First-principles data

At the HISS + transition-state theory with a kT/h prefactor level, near-interfacial V_O in an amorphous Al<sub>2</sub>O<sub>3</sub>/In<sub>3</sub>GaZn<sub>2</sub>O<sub>8</sub> bilayer, both layers amorphous (5.1 Å into the amorphous Al2O3 from interface 2, total charge +1, reaction: H in the O vacancy → the vacancy + H on a nearby anion) (remark: one path at one site in one model; not checked against measurements) shows an order of magnitude, log10(k/s⁻¹), of the forward rate with zero-point vibrational energy correction at 125 °C of -17.7, an order of magnitude, log10(k/s⁻¹), of the forward rate with zero-point vibrational energy correction at 400 °C of -5.0, a log10 of the reverse-reaction rate per second with zero-point vibrational energy correction, 125 °C of 4.3 and a log10 of the reverse-reaction rate per second with zero-point vibrational energy correction, 400 °C of 8.0.

At the HSE06 + transition-state theory with a kT/h prefactor level, an O dangling bond on a single Si near the SiO<sub>2</sub>/Si(001) interface (model 2) (3.4 Å into the amorphous SiO2 from interface 2, total charge 0, reaction: O-H + H′2 → O-H′ + HH′) (remark: one path at one site in one model; this method missed its lab check) shows an order of magnitude, log10(k/s⁻¹), of the forward rate with zero-point vibrational energy correction at 125 °C of -19.0, an order of magnitude, log10(k/s⁻¹), of the forward rate with zero-point vibrational energy correction at 400 °C of -5.7, a log10 of the reverse-reaction rate per second with zero-point vibrational energy correction, 125 °C of -19.4 and a log10 of the reverse-reaction rate per second with zero-point vibrational energy correction, 400 °C of -6.0.